- BeTe in F-43m, cleavage on the (100) plane, cut between atomic planes 1.42 Å apart, with Be outermost on one side and Te on the other: r²SCAN density of broken bonds 12.5 per nm², longitudinal elastic stiffness along the plane's normal 101 GPa
- osmium in P6₃/mmc, #194, mode I cleavage on (101̄0), interlayer spacing 1.58 Å at the cleavage plane: r²SCAN density of broken bonds 50.8 per nm², longitudinal elastic stiffness along the plane's normal 790 GPa
- carbon in Fd3̄m, #227, mode I cleavage on (310), atoms of one plane partitioned between the two half-crystals: r²SCAN (remark: this cut was chosen for its relaxed work, and a flat one may break fewer bonds) density of broken bonds 30.0 per nm²
- CaO in Fm-3m, cleavage on the (100) plane, cut between atomic planes 2.40 Å apart, with Ca and O outermost on both sides: r²SCAN density of broken bonds 17.4 per nm², longitudinal elastic stiffness along the plane's normal 231 GPa